First-principles data

| Crystal | Case | Functional | Remark | Result |
|---|---|---|---|---|
| reaction RhO(EtCp)* → Rh(EtCp)* + O* on Rh(211) | - | non-spin-polarized r2SCAN+rVV10//rev-vdW-DF2 in VASP | the same calculation in rev-vdW-DF2 missed its lab check; these minima needn't be the lowest | activation barrier of the forward step, referenced to the local minimum just before the saddle point 0.081 eV; reverse activation barrier from the local minimum immediately after the transition state 0.141 eV |
| reaction CoBr2(g) → CoBr(g) + Br(g) | - | CCSD(T)//ωB97X-D3(BJ) | not checked against measurements | BDE at 0 K 3.70 eV |
| gaseous SiF(NMe2)2 | name: bis(dimethylamido)fluorosilicon | binary-encounter-Bethe (BEB) theory on Hartree-Fock orbitals with an ωB97M-V threshold | not checked against measurements | Maxwellian electron-impact ionization rate coefficient at Te = 2 eV 6.2e-16 m³/s; Maxwellian electron-impact ionization rate coefficient at Te = 3 eV 3.9e-15 m³/s; Maxwellian electron-impact ionization rate coefficient at Te = 5 eV 2.3e-14 m³/s; Maxwellian electron-impact ionization rate coefficient at Te = 10 eV 1.2e-13 m³/s |
| amorphous indium gallium zinc oxide with an atomic ratio of In:Ga:Zn = 1:3:2 | O atom (neighbours Ga at 1.85 Å (which has 4 O), In at 2.14 Å (4 O), Zn at 2.14 Å (4 O), Zn at 2.16 Å (5 O); 2.4 Å from the defect) at an O vacancy (charge +2; the missing O was bonded to 1 In, 1 Ga and 2 Zn; nearest metals In at 2.4 Å, Zn at 2.5 Å, Zn at 2.8 Å, Ga at 3.0 Å and Ga at 3.3 Å) | r2SCAN | such values missed their lab check; a learned potential made the glass | ¹⁷O QCC (C_Q) 2.93 MHz; η (EFG) 0.46 |
| CH3-functionalized a-SiO2 with 4.1 Si-CH3 sites per nm² | N atom (in a molecule with no bond to the surface; bonded to 2 C and Sn; one of 4 alike) of intact adsorbed Sn(NMe2)4, coverage 0.69 per nm² | HSE06 ΔSCF on r2SCAN+rVV10 geometries | not checked against measurements; one small patch, and a learned potential made the glass | nitrogen 1s binding energy minus that of nitrogen bonded to 2 carbon atoms and one tin atom in gaseous Sn(NMe2)4 -0.61 eV |
| bare Mo(110) | reaction [C2H5O]* + Hf(NMe2)4 → NMe2* + [C2H5O]Hf(NMe2)3 (Hf(NMe2)4 = tetrakis(dimethylamido)hafnium) at a full inhibitor layer of ethanol (bound by EtOH → C2H5O* + ½ H2; 5.9 per nm²), 1.54 nm² cell | rev-vdW-DF2//r2SCAN+rVV10 | not checked against measurements; the separated products may be too high | reaction energy between isolated reactants and isolated products 0.63 eV |
| the gas-phase dissociation Mo(C2H4)(CO)4 → Mo(C2H4)(CO)3 + CO | - | ωB97M-V//ωB97X-D3(BJ) | not checked against measurements | BDE at 0 K 1.51 eV |
| ferroelectric orthorhombic HfO2 | O vacancy defect, on the O site with 4 Hf neighbours at a mean 2.18 Å, net spin 0 μB at charge +2 and 1 μB at charge +1, in a metastable form at charge +1 | HSE06 | such values missed their lab check | PL band width W(0 K) for electron capture by the +2 state 0.48 eV; spectral width of the emission at T = 0 K (h⁺ capture, initial q = +1) 0.48 eV |